Simulation summary

* the aqueous cleavage of the Ge-Si bond of Ge(SiH3)2F-SiH3 (a cluster model of SiGe) by OH⁻, 3 further explicit waters, etchant at 1 mol/L, associative path: PBE0-D3(BJ)/SMD//B3LYP-D4 (remark: this method missed its lab check; the change with temperature is unreliable; ωB97M-V's barriers for Ge and SiGe are far above those from measured etch rates) log₁₀(k_TST/s⁻¹) per bond (80 °C, [etchant] = 1 M) -4.9
* 3R-molybdenum disulphide (space group No. 160), molybdenum-site chromium (Cr_Mo): DD-RSH-CAM (remark: less sure for a partly filled d or f shell; a charge may not be stable; this method missed its lab check) (-2/-1) double acceptor level above the valence band 1.18 eV, (-2/-1) double acceptor level below the conduction band 0.20 eV
* antipolar orthorhombic (Pbca) HfO2, clamped to the polar phase's (001) plane at +3% biaxial strain, in its own lowest orientation: LDA (remark: not checked against measurements) shortest axis of the pseudocubic unit cell 4.827 Å, intermediate pseudocubic lattice parameter 5.127 Å, pseudocubic long-axis length 5.338 Å
* gas-phase reaction ZrCl4(OH2) → ZrCl4 + H2O: CCSD(T)//PBE0-D3(BJ) (remark: not checked against measurements) enthalpy of bond dissociation at 298 K 60.0 kJ mol⁻¹
* 3C-SiC (space group F-43m), interstitial C, 3C polytype, charge 0, spin 1, about D2d symmetry, nucleus: Si with 4 C at 1.85 to 1.89 Å, 4.37 Å from the atom with the most spin, mean of 8 alike: PBEsol on HSE06 geometries (remark: not a gapped ground state in this method; the isotropic part lacks core polarization) ²⁹Si isotropic hyperfine coupling constant -7.17 MHz, ²⁹Si anisotropic hyperfine parameter b (with A∥ = a + 2b) -0.70 MHz
* bcc W(110) / one sheet of h-BN / bcc W(110) junction, listed from the bottom up, matched at 7:9:7 surface cells, strained by up to 1.6%, each crystal's close-packed rows turned from the last one's by 6° then 6°, taking the sheet's zigzag rows: r2SCAN+rVV10 (remark: an idealized interface; a layer is distorted or partly rebuilt) areal Bader charge density of the bottom W 2.6 e/nm², net Bader charge per area of the h-BN -4.8 e/nm², electrons lost per unit area by the upper W (Bader analysis, negative if gained) 2.3 e/nm²
* As substituting for one Si atom at a depth of 2.7 Å in Si-terminated IrSi(011), axes b < a < c: RPBE on rescaled rev-vdW-DF2 geometries (remark: the same calculation in rev-vdW-DF2 missed its lab check on pure metals) As-on-Si defect formation energy E_f (chemical potentials: gas-phase AsH₃ − 3/2 H₂ for As, elemental solid for Si) 0.85 eV
* orthorhombic titanium disilicide (space group No. 70), S substituting for Ti in an off-center position, with a the shortest axis and c the longest: LAK + defect scattering theory (remark: not checked against measurements) average residual resistivity per at.% over crystal directions, dilute limit 23.5 μΩ cm per at.%
* reaction Ti(CH3C(CH2)CH3)CpCl2* → TiCpCl2* + CH3C(CH2)CH3* on Al-terminated γ-TiAl(110): optB88-vdW//rev-vdW-DF2 (remark: the same calculation in rev-vdW-DF2 missed its lab check; no saddle, as the path falls straight to the products) barrier along the proposed path, relative to the adsorbed reactant 0.15 eV
* Ru(chd)(CO)3 adsorbed on Al-terminated RuAl(100), chd: 1,3-cyclohexadiene: rev-vdW-DF2 (remark: this method missed its lab check; an adsorbed state has a lower form, perhaps behind a barrier) chemisorption or physisorption energy (negative if bound) -1.24 eV, energy of formation from Ru(s), CH₄(g), H₂O(g) and H₂(g) 10.77 eV
* attack of HF₂⁻, accompanied by NH₄⁺, that cleaves the Si–O bond of Si(OH)F₂-OSi(OH)₃ (a molecular model of SiO₂) in water, 3 further explicit waters, etchant at 1 mol/L, its parts already together, associative path: r2SCAN-D4/SMD//B3LYP-D4 (remark: this method missed its lab check) free energy of activation ΔG_act (25 °C, max. rise from reactants or any prior minimum) 32.7 kJ mol⁻¹, lg(k/s⁻¹) per bond from Eyring theory at 25 °C and c(preassociated etchant) = 1 mol/L 7.1
* clean silicon (100) surface with buckled Si-Si dimers and p(2×2) periodicity, etch step (*Si)2(*SiCl)SiCl → (*Si)2SiCl2 + *Si (Cl moving from its neighbour; once the site has reacted with 1 Cl2), 1.18 nm² cell: rev-vdW-DF2//r2SCAN+rVV10 (remark: r2SCAN+rVV10 missed its lab check on barriers) activation energy 1.63 eV
* CH₃CHC(ads) on hex. MoSi₂(101̄1) (Si-term.): rev-vdW-DF2 minimum adsorbate–surface C–Si distance 1.91 Å, minimum adsorbate–surface C–Mo distance 2.26 Å, longest C–C bond in the adsorbed species 1.50 Å, adsorbate C–H bond length 1.10 Å
* gas-phase reaction SiH3(NiPr2) → SiH(NiPr2) + H2: ωB97M(2)//PBE0-D3(BJ) ΔrH(298 K) 145.1 kJ mol⁻¹
* wurtzite Al₀.₈₃Sc₀.₁₇N doped with 4.17% In on the cation sites, stress-free, one quasi-random Al38Sc8In2N48 cell: PBEsol static dielectric constant perpendicular to c at fixed strain 9.33, static k value along c at fixed strain 11.62
* α-cristobalite SiO₂(101) at a single-silanol coverage of 4.9 groups/nm², etch step (*O)3SnF + H2O(g) → (*O)2SnF(OH)···*OH (H2O adding across the Sn-O back bond; Sn in place of the reacting Si atom), 1.63 nm² cell: transition-state theory on r2SCAN+rVV10 (remark: this method missed its lab check on barriers) log₁₀ of the barrier-crossing rate (s⁻¹ per free site) from the gas phase at 600 °C and 1 Torr 4.2, log10 of the rate constant in s⁻¹ for reaction from the adsorbed state at 25 °C 3.6, log10 of the rate constant in s⁻¹ for reaction from the adsorbed state at 250 °C 7.7, log10 of the rate constant in s⁻¹ for reaction from the adsorbed state at 600 °C 9.8
* pseudomorphic osmium on titanium (0001): r2SCAN+rVV10 lattice mismatch strain with respect to the film's own hcp (0001) (positive for a film in tension) 7.2 %
* the reaction NiCl* + H* → Ni* + HCl* on Ni-terminated δ-Ni2Si(100) (axes b < a < c): harmonic transition-state theory on rev-vdW-DF2 (remark: this method missed its lab check on barriers; the saddle is mainly another motion than the bond's breaking) log10 of the forward rate constant in s⁻¹ at 200 °C, per site at unit coverages 0.2, log10 of the forward rate constant in s⁻¹ at 300 °C, per site at unit coverages 2.6, log10 of the forward rate constant in s⁻¹ at 400 °C, per site at unit coverages 4.3, base-10 logarithm of the per-site reverse rate constant in s⁻¹ at 300 °C and unit coverages 12.1
* wurtzite aluminum nitride (space group No. 186), carbon–titanium complex (C_N–Ti_Al), in its lowest form at each charge: r2SCAN (remark: not checked against measurements) lowest principal value of the defect elastic dipole, q = -1, Fermi energy at the valence-band maximum (expansion positive) 2.6 eV, intermediate principal value of the elastic dipole tensor (positive = expansive) for charge state -1, Fermi level at the VBM 15.3 eV, highest principal component of the elastic dipole tensor, P_max (charge state -1, Fermi level at the valence band maximum, positive for expansion of the host) 17.6 eV
* Ir–Ir pair (neutral atoms, isolated), lowest electronic state found, relative to the separate atoms: scalar-relativistic Hartree-Fock (remark: not checked against measurements) V(r = 0.45 Å) 7778.0 eV, V(r = 0.5 Å) 5432.3 eV, V(r = 0.6 Å) 2766.4 eV, V(r = 0.7 Å) 1524.0 eV, V(r = 0.8 Å) 875.5 eV, V(r = 0.9 Å) 516.4 eV
* adsorbate-free Mo (110) facet, Cl atom (bonded to 3 Mo of the surface) of reacted AlMe2Cl (split into C2H6Al (on Mo) and Cl (on Mo)), coverage 0.89 per nm²: r2SCAN ΔSCF on r2SCAN+rVV10 geometries (remark: its lab check passed, but had no case like this; other products may be lower) Cl 2p3/2 BE (vs. EF, one-point calibration to experiment) 199.43 eV
* Ru(0001)/a-HfO₂/Ru(0001), Hf atom (bonded to 5 O at 2.09 to 2.15 Å and 2 Ru at 2.86 to 3.27 Å; 2.0 Å from the defect's centre; 2.6 Å into the amorphous HfO2 from the electrode's outer plane) at an O vacancy (2.2 Å into the amorphous HfO2 from the electrode's outer plane) in a stack: r2SCAN ΔSCF (remark: atoms' shifts narrowly missed their lab check; one small model of the interface; the stack has a lower, rebuilt form; includes a wider rearrangement of the stack; a final state screened by an electron from the metal, up to 1 eV under the poorly screened one; the frozen core made Hf's shifts 21% too large in test molecules) Hf 4f binding energy shift with respect to the same atom without the defect 0.01 eV
* non-crystalline Al₂O₃ with 7.2 surface OH groups per square nanometer, reaction O-H* + MoCl5 → O-MoCl4* + HCl at a full inhibitor layer of CF3C2H4SH (bound by CF3C2H4SH + OH* → C3H4SF3* + H2O; 2.7 per nm²), less one molecule per cell,, 1.11 nm² cell, gas at 10 Pa: transition-state theory on rev-vdW-DF2//r2SCAN+rVV10 (remark: not checked against measurements; an unconfirmed saddle; one patch of a glass that a learned potential made; the slab has a lower form; with estimated vibrations) log10 of the rate constant from the adsorbed state in s⁻¹ at 400 °C 1.7
* Σ5 (310)[001] symmetric tilt grain boundary in rock-salt MgO: HSE06 (remark: not checked against measurements) ideal work of separation 1.39 J/m^2